Calculated properties

DFT (PBE) gives Rh3Mo7 (space group P3m1) a calculated electronic band gap of 0.00 eV.
DFT (PBEsol) gives In4S (space group P-421c) (remark: doubtful) a c-axis lattice parameter of 6.497 angstrom.
optB88-vdW gives BiSnLi (space group F-43m) an E_form of -0.11 eV atom⁻¹.
DFT (PBEsol) gives WTiO5 (space group Amm2) a volumetric mass density of 5.715 g/cm3, a nearest-neighbor distance averaged over all atoms of 1.883 angstrom, a lattice parameter a of 3.760 angstrom, a b lattice parameter of 3.801 angstrom, a c-axis lattice parameter of 12.67 angstrom and a ⟨d⟩ from the Ti site to its 5 NNs of 1.933 angstrom.
HSE06@PBE gives a sheet of MoS2 (+3.6% biaxial strain in its plane) an ionisation energy of 5.88 eV.
DFT (PBE) predicts that InGaAsN (space group P3m1) has a near-Fermi-level density of states (DOS, window half-width ≈ 0.2 eV) of 0.329 states/eV per atom and a Fermi-surface average of vF of 4.625 10⁵ m/s.
DFT (r2SCAN) gives defect chalcopyrite Al2CdS4 (space group I-4) ((110) biaxial strain, ε = -1.2%) a strain energy per atom of 1.969 meV atom⁻¹ and a mean in-plane stress σ∥ (positive = tensile) of -1.069 GPa.
PET-MAD-S 1.6 (machine-learned potential) gives Si5C (space group I-4m2) (ε_[001] = -1%, uniaxial) a mean atomic volume of 16.3 Å³/atom.
optB88-vdW predicts that MoW3SSe7 (space group P3m1) ((0001) biaxial strain, ε = +2%) has a me* of 0.47 m_e.
DFT (PBEsol) predicts that ordered Sc0.75In0.25N (space group I4/mmm) has a calculated electronic band gap of 0.53 eV.
HSE06@PBE predicts that ordered Sn0.5Ge0.5O2 (space group Cmmm) has a calculated electronic band gap of 2.35 eV.
DFT (r2SCAN) gives Mg3Zn3SSe5 (space group Cm) (+2.25% biaxial strain in the (001) plane) a harmonic mean of the directional hole effective masses of 0.452 m_e, a strain energy per atom of 8.000 meV atom⁻¹ and a mean in-plane stress σ∥ (positive = tensile) of 2.377 GPa.